DFT results

* amorphous InGaZnO4 (cooled at 3 K/ps), O atom (neighbours Ga at 1.84 Å (which has 4 O), Ga at 1.85 Å (5 O), Zn at 2.04 Å (4 O)), defect-free, quenched sample 4, 1 eV broadening, energy scale calibrated to ZnO's measured peak: r2SCAN with a full core hole (remark: not checked against measurements; a learned potential made the glass) maximum cross-section σ_max of the 1st of 2 O K-edge absorption peaks 1.40 Mb, O K-edge absorption cross section at the 2nd of 2 peaks 1.27 Mb
* amorphous In-Ga-Zn oxide (In:Ga:Zn = 1:1:2), O atom (neighbours Zn at 1.84 Å (which has 3 O), Zn at 1.95 Å (4 O), Zn at 2.16 Å (5 O), In at 2.21 Å (6 O)), defect-free, quenched sample 1, 1 eV broadening, energy scale calibrated to ZnO's measured peak: LAK with a full core hole on r2SCAN geometries (remark: not checked against measurements; a learned potential made the glass) maximum cross-section σ_max of the 1st of 3 O K-edge absorption peaks 0.87 Mb, O K-edge absorption cross section at the 2nd of 3 peaks 0.78 Mb, O K-edge absorption cross section at the 3rd of 3 peaks 0.43 Mb
* amorphous indium gallium zinc oxide with an atomic ratio of In:Ga:Zn = 1:3:6, O atom (neighbours Zn at 1.90 Å (which has 5 O), Zn at 1.91 Å (4 O), Zn at 1.97 Å (4 O), Zn at 2.02 Å (4 O)), defect-free, quenched sample 4, rearranged to a lower form, 1 eV broadening, energy scale calibrated to ZnO's measured peak: LAK with a full core hole on r2SCAN geometries (remark: not checked against measurements; a learned potential made the glass) maximum cross-section σ_max of the 1st of 4 O K-edge absorption peaks 0.97 Mb, O K-edge absorption cross section at the 2nd of 4 peaks 1.08 Mb, O K-edge absorption cross section at the 3rd of 4 peaks 0.70 Mb, σ_peak (O K-edge, peak 4 of 4) 0.48 Mb
* amorphous indium gallium zinc oxide with an atomic ratio of In:Ga:Zn = 4:1:1, O atom (neighbours Ga at 1.79 Å (which has 4 O), Zn at 1.90 Å (4 O), In at 2.06 Å (6 O)), defect-free, quenched sample 1, 1 eV broadening, energy scale calibrated to ZnO's measured peak: r2SCAN with a full core hole (remark: not checked against measurements; a learned potential made the glass) maximum cross-section σ_max of the 1st of 3 O K-edge absorption peaks 1.07 Mb, O K-edge absorption cross section at the 2nd of 3 peaks 0.87 Mb, O K-edge absorption cross section at the 3rd of 3 peaks 0.38 Mb
* amorphous indium gallium zinc oxide with an atomic ratio of In:Ga:Zn = 4:2:3, O atom (neighbours Ga at 1.83 Å (which has 4 O), Ga at 1.97 Å (5 O), In at 2.15 Å (6 O)), defect-free, quenched sample 1, 1 eV broadening, energy scale calibrated to ZnO's measured peak: r2SCAN with a full core hole (remark: not checked against measurements; a learned potential made the glass) maximum cross-section σ_max of the 1st of 2 O K-edge absorption peaks 1.07 Mb, O K-edge absorption cross section at the 2nd of 2 peaks 0.90 Mb
* amorphous indium gallium zinc oxide with an atomic ratio of In:Ga:Zn = 1:1:4, O atom (neighbours Ga at 1.82 Å (which has 4 O), Zn at 1.98 Å (4 O), Zn at 2.04 Å (4 O), Zn at 2.13 Å (5 O)), defect-free, quenched sample 3, 1 eV broadening, energy scale calibrated to ZnO's measured peak: LAK with a full core hole on r2SCAN geometries (remark: not checked against measurements; a learned potential made the glass) maximum cross-section σ_max of the 1st of 2 O K-edge absorption peaks 1.08 Mb, O K-edge absorption cross section at the 2nd of 2 peaks 0.86 Mb
* amorphous indium-zinc oxide (1:1 In:Zn), O atom (neighbours Zn at 1.98 Å (which has 4 O), Zn at 2.00 Å (4 O), Zn at 2.06 Å (4 O), In at 2.17 Å (5 O); 2.73 Å from the defect) at an O vacancy (charge 0; the missing O was bonded to 3 In; nearest metals In at 1.8 Å, In at 1.9 Å, In at 2.7 Å, Zn at 3.0 Å and Zn at 3.3 Å), 1 eV broadening, energy scale calibrated to ZnO's measured peak: r2SCAN with a full core hole (remark: not checked against measurements; a learned potential made the glass) maximum cross-section σ_max of the 1st of 5 O K-edge absorption peaks 0.94 Mb, O K-edge absorption cross section at the 2nd of 5 peaks 1.02 Mb, O K-edge absorption cross section at the 3rd of 5 peaks 0.70 Mb, σ_peak (O K-edge, peak 4 of 5) 0.42 Mb, σ_peak (O K-edge, peak 5 of 5) 0.43 Mb
* amorphous indium gallium zinc oxide with an atomic ratio of In:Ga:Zn = 3:1:2, O atom (neighbours Zn at 1.93 Å (which has 5 O), In at 2.10 Å (6 O), In at 2.16 Å (5 O), In at 2.21 Å (5 O)), defect-free, quenched sample 3, 1 eV broadening, energy scale calibrated to ZnO's measured peak: r2SCAN with half a core hole (remark: not checked against measurements; a learned potential made the glass) maximum cross-section σ_max of the 1st of 4 O K-edge absorption peaks 0.90 Mb, O K-edge absorption cross section at the 2nd of 4 peaks 0.92 Mb, O K-edge absorption cross section at the 3rd of 4 peaks 0.61 Mb, σ_peak (O K-edge, peak 4 of 4) 0.45 Mb
* amorphous In-Ga-Zn oxide (In:Ga:Zn = 1:2:1), O atom (neighbours Ga at 1.84 Å (which has 5 O), Ga at 1.85 Å (4 O), Zn at 2.16 Å (5 O), Zn at 2.44 Å (5 O)), defect-free, quenched sample 1, 1 eV broadening, energy scale calibrated to ZnO's measured peak: r2SCAN with a full core hole (remark: not checked against measurements; a learned potential made the glass) peak photoabsorption cross section in the single-peaked O K-edge spectrum 1.25 Mb
* amorphous indium gallium zinc oxide with an atomic ratio of In:Ga:Zn = 2:1:2, O atom (neighbours Ga at 1.95 Å (which has 4 O), Zn at 2.09 Å (4 O), In at 2.13 Å (5 O), In at 2.28 Å (6 O); 2.47 Å from the defect) at an O vacancy (charge +2; the missing O was bonded to 3 In; nearest metals In at 2.2 Å, In at 2.9 Å, In at 3.0 Å, Zn at 3.1 Å and Ga at 3.6 Å), 1 eV broadening, energy scale calibrated to ZnO's measured peak: r2SCAN with half a core hole (remark: not checked against measurements; a learned potential made the glass) maximum cross-section σ_max of the 1st of 2 O K-edge absorption peaks 1.12 Mb, O K-edge absorption cross section at the 2nd of 2 peaks 1.32 Mb
* amorphous indium gallium zinc oxide with an atomic ratio of In:Ga:Zn = 2:1:1, O atom (neighbours In at 2.15 Å (which has 5 O), In at 2.17 Å (6 O), In at 2.18 Å (6 O), In at 2.45 Å (6 O)), defect-free, quenched sample 4, 1 eV broadening, energy scale calibrated to ZnO's measured peak: r2SCAN with half a core hole (remark: not checked against measurements; a learned potential made the glass) maximum cross-section σ_max of the 1st of 3 O K-edge absorption peaks 1.09 Mb, O K-edge absorption cross section at the 2nd of 3 peaks 1.02 Mb, O K-edge absorption cross section at the 3rd of 3 peaks 0.48 Mb
* amorphous indium gallium zinc oxide with an atomic ratio of In:Ga:Zn = 5:1:3, O atom (neighbours Zn at 1.96 Å (which has 4 O), Zn at 2.09 Å (5 O), In at 2.16 Å (6 O), In at 2.18 Å (6 O)), defect-free, quenched sample 1, 1 eV broadening, energy scale calibrated to ZnO's measured peak: r2SCAN with a full core hole (remark: not checked against measurements; a learned potential made the glass) maximum cross-section σ_max of the 1st of 2 O K-edge absorption peaks 1.14 Mb, O K-edge absorption cross section at the 2nd of 2 peaks 0.94 Mb
* In2O3 (amorphous), O atom (neighbours In at 2.04 Å (which has 5 O), In at 2.06 Å (6 O), In at 2.09 Å (5 O)), defect-free, quenched sample 2, 1 eV broadening, energy scale calibrated to ZnO's measured peak: r2SCAN with half a core hole (remark: not checked against measurements; a learned potential made the glass) maximum cross-section σ_max of the 1st of 2 O K-edge absorption peaks 1.00 Mb, O K-edge absorption cross section at the 2nd of 2 peaks 1.09 Mb
* amorphous indium gallium zinc oxide with an atomic ratio of In:Ga:Zn = 1:3:2, O atom (neighbours Ga at 1.78 Å (which has 4 O), Zn at 1.87 Å (4 O), Zn at 1.96 Å (4 O)), defect-free, quenched sample 3, 1 eV broadening, energy scale calibrated to ZnO's measured peak: r2SCAN with a full core hole (remark: not checked against measurements; a learned potential made the glass) maximum cross-section σ_max of the 1st of 3 O K-edge absorption peaks 0.84 Mb, O K-edge absorption cross section at the 2nd of 3 peaks 1.06 Mb, O K-edge absorption cross section at the 3rd of 3 peaks 0.67 Mb
* amorphous indium-gallium oxide (3:1 In:Ga), O atom (of a hydroxyl; neighbours In at 2.18 Å (which has 6 O), In at 2.21 Å (5 O), In at 2.24 Å (6 O); H at 0.988 Å; 0.99 Å from the defect) at interstitial H (charge +1; as a hydroxyl; nearest metals In at 2.5 Å, In at 2.6 Å, In at 2.8 Å, In at 2.9 Å and In at 2.9 Å), 1 eV broadening, energy scale calibrated to ZnO's measured peak: LAK with a full core hole on r2SCAN geometries (remark: not checked against measurements; a learned potential made the glass) maximum cross-section σ_max of the 1st of 2 O K-edge absorption peaks 1.15 Mb, O K-edge absorption cross section at the 2nd of 2 peaks 1.09 Mb
* amorphous indium-gallium oxide (1:1 In:Ga), O atom (neighbours Ga at 1.93 Å (which has 5 O), In at 2.02 Å (5 O), In at 2.13 Å (6 O)), defect-free, quenched sample 3, 1 eV broadening, energy scale calibrated to ZnO's measured peak: r2SCAN with half a core hole (remark: not checked against measurements; a learned potential made the glass) maximum cross-section σ_max of the 1st of 4 O K-edge absorption peaks 0.98 Mb, O K-edge absorption cross section at the 2nd of 4 peaks 0.90 Mb, O K-edge absorption cross section at the 3rd of 4 peaks 0.77 Mb, σ_peak (O K-edge, peak 4 of 4) 0.55 Mb
* amorphous In-Ga-Zn oxide (In:Ga:Zn = 10:1:1), O atom (neighbours In at 2.07 Å (which has 5 O), In at 2.10 Å (6 O), In at 2.10 Å (6 O)), defect-free, quenched sample 2, 1 eV broadening, energy scale calibrated to ZnO's measured peak: LAK with a full core hole on r2SCAN geometries (remark: not checked against measurements; a learned potential made the glass) maximum cross-section σ_max of the 1st of 2 O K-edge absorption peaks 0.94 Mb, O K-edge absorption cross section at the 2nd of 2 peaks 0.89 Mb